Calculated properties

| Compound | Symmetry | Case | Theory | Result |
|---|---|---|---|---|
| Y5Ge3 | Fmmm, #69 | In-on-Ge substitution (9-fold site), 1 in 12 | PBEsol | substitution energy E_sub 1.3 eV |
| Ba2V3O9 | P2_1, #4 | Ti-on-vanadium substitution (site 3 of 3), 1 in 6 | PBEsol+DMFT | long-time d-shell moment in the paramagnet (maximum over sites) 1.001 Bohr magnetons; maximum instantaneous local moment of a d shell 1.578 Bohr magnetons |